{"formula": "triclinic HfZrO4 (101) [baddeleyite (-101)] deposited on CaMg2As2 (10-11)", "xc": "r2SCAN+rVV10", "ideal work of separation [J/m²]": 1.35, "minimum distance across the interface d_min [angstrom]": 1.90, "interface dipole potential [eV]": 0.19}